DFT results

CaHgBr$_2$ (R$\bar{3}$m) was studied in r2SCAN, where its formation energy equals -1.76 eV/atom.